Within r2SCAN, the Ni_Ru-O_i pair in Ru (ruthenium) (space group P6<sub>3</sub>/mmc) (96-site supercell, 3.11 Å apart, sharing 2 host neighbours, O beside 4 Ru) is found to have a change in the relaxation volume on pairing of 0.1 Å³, a largest displacement of a host atom of 0.38 Å, a Bader charge of Ni of 0.01 e, a shortest Ni-Ru distance of 2.61 Å, a displacement of Ni off the lattice site of 0.02 Å and a Bader charge of O of -0.96 e.